| crystal | symmetry | theory | elastic stiffness coefficient c33 [GPa] | elastic stiffness coefficient c44 [GPa] | Poisson's ratio (Voigt–Reuss–Hill average) | longitudinal wave speed cL in a polycrystal [km/s] | polycrystalline transverse sound velocity [km/s] | Debye temperature from elastic constants [K] |
|---|---|---|---|---|---|---|---|---|
| ordered Mg₀.₄Cd₀.₆Se | I4̄m2 | DFT (r2SCAN) | 61.70 | 23.79 | 0.357 | 3.950 | 1.864 | 206.2 |